When the (100) facet of Li₅CuO₄ in P-1 (13.2-Å-thick slab) is calculated with HSE06 hybrid DFT, the IP is 5.44 eV.
When a two-dimensional crystal of HfTiSSe₃ is calculated with HSE06 hybrid DFT, the IP is 5.87 eV.
When a (010)-oriented film of SrSn₂Se₃ (~11 Å thick, indexed on the ordered crystal's axes) is calculated with DFT (PBEsol), the IP is 4.41 eV.
When the (100) facet of Cd₅S₂Se₃ in Imm2 (8.5-Å-thick slab) is calculated with DFT (PBEsol), the IP is 5.81 eV.
When the (11-20) facet of GaBNP in P3m1 (6.4-Å-thick slab) is calculated with HSE12s+SOC, the IP is 5.80 eV.
When a two-dimensional crystal of TiSn₄S₅Se₅ is calculated with MS-B86bl, the IP is 5.96 eV.
When a two-dimensional crystal of TiMo₂S₃Se₃ in Cm (2-layer slab) is calculated with DFT-LDA (remark: doubtful), the IP is 6.07 eV.
We ran rev-vdW-DF2 on the (100) facet of Cu₂HfS₃ in P2₁/m (18.1-Å-thick slab) and found that its IP is 5.11 eV.
When the (100) facet of RhAsP in P2₁ (16.2-Å-thick slab) is calculated with TASK, the IP is 5.11 eV.
We ran rev-vdW-DF2 on a sheet of ScSb3Se4Te2 in Cm (1 layer) (remark: doubtful) and found that its IP is 5.84 eV.
When the (010) facet of Hg₃SeTe₂ in Imm2 (13.6-Å-thick slab) is calculated with DFT (PBEsol), the IP is 4.88 eV.
We ran AM05 on the (101) surface of CsHS in I4/m (12.0 Å film) and found that its IP is 3.95 eV.
When the (010) facet of SnZnO₂ in Pm (15.3-Å-thick slab) is calculated with DFT (PBEsol), the IP is 4.32 eV.
We ran TM on a two-dimensional crystal of HRhS₂ in Pmn2₁ (1 layer thick) and found that its IP is 5.46 eV.
When the (110) facet of Al₂SiSe in I-42d (10.1-Å-thick slab) is calculated with r2SCAN meta-GGA, the IP is 5.31 eV.
When the (010) surface of TiVO4 in Imm2 (3.8 Å film) is calculated with HSEsol (remark: doubtful), the IP is 6.21 eV.
We ran DFT (PBEsol) on a (001) film of CsHg2GaSe4 (about 9 Å thick (on the ordered crystal's own axes)) and found that its IP is 5.57 eV.
We ran r2SCAN meta-GGA on the (001) facet of indium oxide in C2/m (6.6-Å-thick slab) and found that its IP is 6.87 eV. Experimentally, In2O3 (Ia-3) has an ionisation energy of 8.15 eV.
We ran DFT (PBEsol) on Ga substituting for B in a sheet of AgBSe2 (1 in 8) and found that its IP is 5.48 eV.
We ran DFT-LDA on the (100) facet of Ag₂TeI₄ in I4/m (8.0-Å-thick slab) and found that its IP is 6.10 eV.
We ran BEEF-vdW on the (010) facet of LiCrGe₂O₆ in C2/c (8.5-Å-thick slab) and found that its IP is 5.30 eV.
When the (11-20) facet of La₂NiZnO₆ in R-3 (5.5-Å-thick slab) is calculated with HSE06 hybrid DFT, the IP is 7.20 eV.
We ran r2SCAN+D3(BJ) on the (100) facet of LiCdPSe₄ in I-4 (9.3-Å-thick slab) and found that its IP is 6.03 eV.
We ran PBEsol+D3(BJ) on the (010) facet of sanguite (potassium copper trichloride) in P2₁/c (13.7-Å-thick slab) (remark: not the ground state; doubtful) and found that its IP is 5.16 eV.